Computed values

Crystal	System	Method	Remark	Result
*BCl<sub>3</sub> → *BCl<sub>2</sub> + *Cl over Rh(111)	-	rev-vdW-DF2	-	TS B···Cl distance (bond cleavage) 2.21 Å; transition-state imaginary-mode wavenumber with immobile slab atoms, sign dropped 169 cm-1; Bader charge on the adsorbate in the transition state (net) -0.29 e; change in forward activation energy on including zero-point energy -0.02 eV
amorphous In-Ga-Zn oxide (In:Ga:Zn = 1:3:6)	O atom (neighbours Zn at 1.86 Å (which has 3 O), Ga at 1.90 Å (4 O), Zn at 1.99 Å (4 O), Zn at 2.07 Å (3 O); 2.73 Å from the defect) at an O vacancy holding one H (charge +1; as H on metal; the missing O was bonded to 1 Ga and 2 Zn; nearest metals Ga at 1.8 Å, Zn at 1.9 Å, Zn at 2.3 Å, Zn at 2.6 Å and Ga at 3.3 Å)	r2SCAN	such values missed their lab check; a learned potential made the glass; the sign means little, as η is near 1	electric quadrupole coupling constant C_Q of the O-17 nucleus -1.82 MHz; η (EFG) 0.99
loss of a C atom from CCHNCC* to the Ni(111) surface, leaving CCHNC* + C*	-	optB88-vdW//rev-vdW-DF2	not checked against measurements	reaction energy at infinite separation of the adsorbed species 0.34 eV
gaseous Si(iBu)F2	name: difluoro(isobutyl)silicon	ωB97X-D3(BJ)	-	zero-point energy 3.501 eV